Simulation summary

At the HSE level, Ga2Al4As3Sb3 (space group P3m1) shows a calculated band gap of 0.61 eV.